Task: estimate the DFT-LDA result for K<sub>2</sub>TiN<sub>2</sub> in P-3m1, trigonal.
Answer: E<sub>f</sub> -0.8 eV per atom

Q: What does HSE give for PuRuB<sub>4</sub> in Cmmm, orthorhombic (+3% axial strain in the [010] direction) (remark: not the ground state)?
A: The calculated E<sub>g</sub> is 0.0 eV.

Q: What does SevenNet-l3i5 (machine-learned potential) give for AuPdSn<sub>4</sub> in I-4m2, tetragonal (remark: without LO-TO splitting)?
A: The highest Γ-point phonon frequency is 137 cm⁻¹.

Task: estimate the r²SCAN+rVV10 result for MnPd<sub>2</sub>Al<sub>4</sub> in R-3m, rhombohedral.
Answer: total magnetic moment per atom 0.5 μB/atom